Computed values

DFT-r2SCAN predicts that BaGaNiPd (P2/m) (superlattice with 1/1 periodicity) has an avg. distance from Ni to its 6 NNs of 2.534 Å.